| Compound | Space group | System | Functional | Valence band maximum below the vacuum level [eV] |
|---|---|---|---|---|
| monoclinic BiAs<sub>3</sub>Se<sub>6</sub> | P2<sub>1</sub>/m | (0 1 0)-oriented surface, 3.8 Å thick | hybrid DFT (HSE06) | 5.84 |
| monoclinic TlHfS<sub>2</sub>F | P2<sub>1</sub>/m | (0 1 0)-oriented surface, 5.5 Å thick | DFT (PBEsol) | 5.43 |
| CsAuTe | - | (001)-oriented film, with a thickness of about 14 Å | hybrid DFT (HSE06) | 3.99 |
| AgZnInSe3 | Cm | (010) surface, 4.1 Å film | r2SCAN+D3(BJ)-ATM | 5.71 |
| rhombohedral NaGdSe<sub>2</sub> | R-3m | (11-20)-oriented surface, 8.3 Å thick | DFT (r2SCAN) | 5.02 |
| MgSb<sub>2</sub>F<sub>8</sub> | - | two-dimensional crystal | hybrid DFT (HSE06) | 7.70 |
| monoclinic Sn<sub>5</sub>S<sub>8</sub>Se<sub>2</sub> | C2/m | two-dimensional crystal, 1L | HSE12+SOC | 6.93 |
| monoclinic LuSbI<sub>6</sub> | C2 | two-dimensional crystal, 3-layer slab | r2SCAN+D3(BJ) | 6.32 |